DFT results

Q: What does MS-PBEl give for rhombohedral strontium carbonate (space group R3m)?
A: The formation enthalpy is -2.22 eV/atom.
In the lab, SrCO3 (strontianite, Pnma) shows a formation enthalpy of -2.5262 eV/atom (298.15 K).

Task: estimate the PBEsol+D3 result for Na2SrSiO4 (space group I-42m).
Answer: formation enthalpy -2.62 eV/atom

Task: estimate the DFT (r2SCAN) result for triclinic CsB₃S₅ (space group P1).
Answer: formation enthalpy -0.78 eV/atom

Task: estimate the DFT (PBEsol) result for tetragonal SrHgIn₂Ge (space group I4mm).
Answer: formation enthalpy -0.34 eV/atom

Q: What does MACE-MPA-0 (machine-learned potential) give for Y2O2ClBr (space group P4mm) (remark: doubtful: it relaxed to a cell whose proportions differ from the given one's by over 8%)?
A: The formation enthalpy is -3.13 eV/atom.

Task: estimate the DFT (LDA) result for tetragonal WAg₂Cu (space group I4/mmm).
Answer: formation enthalpy 0.77 eV/atom

Task: estimate the vdW-DF-cx result for orthorhombic BaPdSb₂ (space group Cmcm).
Answer: formation enthalpy -0.84 eV/atom

Q: What does hybrid DFT (HSE06) give for rhombohedral In₄C₃ (space group R-3m)?
A: The formation enthalpy is 0.97 eV/atom.

Task: estimate the DFT (LDA) result for tetragonal CsRbMg₂Bi₂ (space group P4mm).
Answer: formation enthalpy -0.61 eV/atom

Q: What does r2SCAN+D3(BJ) give for tetragonal Fr₃ScF₆ (space group I4/m) (remark: doubtful: it includes the strain energy of another functional's geometry)?
A: The formation enthalpy is -3.53 eV/atom.

Task: estimate the hybrid DFT (HSE06) result for GeSiS2Se2 (space group C2).
Answer: formation enthalpy -0.48 eV/atom

Q: What does DFT (r2SCAN) give for tetragonal AuGaI₄ (space group I-4)?
A: The formation enthalpy is -0.55 eV/atom.

Task: estimate the AM05 result for hexagonal SrZnGa₄ (space group P6/mmm).
Answer: formation enthalpy -0.26 eV/atom

Task: estimate the PET-OMat-S (machine-learned potential) result for rhombohedral Ti₃Mo₃Sb₂ (space group R32).
Answer: formation enthalpy -0.30 eV/atom

Q: What does hybrid DFT (HSE06) give for In3AlS6 (space group R3)?
A: The formation enthalpy is -0.77 eV/atom.

Task: estimate the DFT (LDA) result for tetragonal HfTi₂Pt₄P₄ (space group I-42m) (remark: doubtful: it includes the strain energy of another functional's geometry).
Answer: formation enthalpy -0.78 eV/atom

Q: What does DFT (PBEsol) give for tetragonal Y₂SbO₂ (space group I4/mmm)?
A: The formation enthalpy is -2.79 eV/atom.

Q: What does DFT (r2SCAN) give for Mg2ZnCd3Se3Te3 (space group Cm)?
A: The formation enthalpy is -0.84 eV/atom.

Q: What does MACE-MPA-0 (machine-learned potential) give for rhombohedral In₃GaAsSb₃ (space group R3m)?
A: The formation enthalpy is -0.14 eV/atom.

Task: estimate the DFT (r2SCAN) result for orthorhombic Zr₂W₂C₃ (space group Imm2).
Answer: formation enthalpy -0.41 eV/atom

Task: estimate the vdW-DF-cx result for MoIr2Zn (space group P4/mmm).
Answer: formation enthalpy -0.35 eV/atom

Q: What does rSCAN give for orthorhombic W₂RuPt (space group Cmmm)?
A: The formation enthalpy is -0.10 eV/atom.

Task: estimate the DFT (r2SCAN) result for SrZrO3 (space group P63/mmc).
Answer: formation enthalpy -3.47 eV/atom
Experimentally, SrZrO3 (Pnma) has a formation enthalpy of -1767.3 kJ/mol (298 K).

Task: estimate the vdW-DF3-opt2 result for rhombohedral Hf₃N (space group R-3c).
Answer: formation enthalpy -1.05 eV/atom

Task: estimate the DFT (r2SCAN) result for orthorhombic HgZn₃SeTe₃ (space group Pmm2).
Answer: formation enthalpy -0.51 eV/atom

Q: What does r2SCAN+rVV10 give for orthorhombic Au₂SnTe₃ (space group Cmc2₁) (remark: doubtful: the cells may differ in a second way, such as a distortion that only some of them made, so their differences needn't come from the stated change)?
A: The formation enthalpy is -0.02 eV/atom.

Task: estimate the AM05 result for TiRuIrPt (space group Pmmm).
Answer: formation enthalpy -0.64 eV/atom

Q: What does AM05 give for K4OI2 (space group I4/mmm)?
A: The formation enthalpy is -1.48 eV/atom.

Task: estimate the PET-OMAD-S (machine-learned potential) result for InSnBi (space group F-43m).
Answer: formation enthalpy 0.11 eV/atom

Task: estimate the DFT (LDA) result for orthorhombic Ge₅Si₂C (space group Cmm2) (remark: doubtful: it includes the strain energy of another functional's geometry).
Answer: formation enthalpy 0.26 eV/atom

Q: What does AM05 give for orthorhombic ordered Cs₀.₇₅K₀.₂₅H (space group Cmmm)?
A: The formation enthalpy is -0.13 eV/atom.

Q: What does DFT (LDA) give for tetragonal CaY₂Ag₂Au (space group I4mm) (remark: doubtful: it includes the strain energy of another functional's geometry)?
A: The formation enthalpy is -0.52 eV/atom.